Simulation summary

compound  system  functional  remark  ε(+1/0) − E_v [eV]  E_c − ε(+1/0) [eV]  ε(0/-1) − E_v [eV]  E_c − ε(0/-1) [eV]  ε(-1/-2) − E_v [eV]  E_c − ε(-1/-2) [eV]
cubic diamond (C)  Zn_C center  DD-RSH-CAM  further charges may be stable  1.30  4.28  2.19  3.39  3.25  2.33